DFT results

With B2GP-PLYP-D3(BJ)//ωB97X-D3(BJ), we obtain for the polar dissociation of an isolated CF2I molecule to CFI⁺ and F⁻ by electron impact (remark: not checked against measurements) a thermochemical threshold at 0 K of 10.00 eV. Calculations on the gas-phase electron-impact dissociative ionization e + NbCl4(NCO) → NbCl3(NCO)⁺ + Cl + 2e with PBE0-D3(BJ)//ωB97X-D3(BJ) (remark: not checked against measurements) yield a thermochemical threshold at 0 K of 10.54 eV.